Calculated properties

Compound, Space group, Theory, Result
Ac2ScMoO6, "P21/c, monoclinic", r2SCAN+U, b-axis hole effective mass 2.1 m_e; mh* along a 3.0 m_e
CsTaOCl4, "C2, monoclinic", r2SCAN+rVV10, mh* (3° from a) 1.2 m_e; valence-band hole effective mass at an angle of 3° to the reciprocal axis c* 3.6 m_e; b-axis hole effective mass 4.9 m_e
Ge(NH2)2F2, C2/m, r2SCAN+rVV10, b-axis hole effective mass 0.38 m_e; hole effective mass mh* at 29° to the [101] axis 36 m_e
Ba3MgPa2O9, "P-3m1, trigonal", r2SCAN, hole effective mass mh* in the (001) plane 4.0 m_e; hole effective mass along the c axis 1.1 m_e
RbCrGeSe3, "P21/m, monoclinic", r2SCAN+rVV10, b-axis hole effective mass 0.26 m_e; valence-band hole effective mass at an angle of 20° to the reciprocal axis c* 1.8 m_e; mh* (20° from a) 11 m_e
YBiHgO4, "C2/m, monoclinic", r2SCAN, hole effective mass at 9° from the c axis 0.87 m_e; effective mass of holes at 9° to the bc-plane normal 1.9 m_e; b-axis hole effective mass 3.9 m_e
Ba3Ca2Ge2N6, "C2/c, monoclinic", r2SCAN, hole effective mass mh* at 20° to the [10−1] axis 1.4 m_e; hole effective mass mh* at 4° to the [101] axis 1.8 m_e; b-axis hole effective mass 8.0 m_e
TiP2S8, P-4n2, r2SCAN+rVV10, hole effective mass along the c axis 0.89 m_e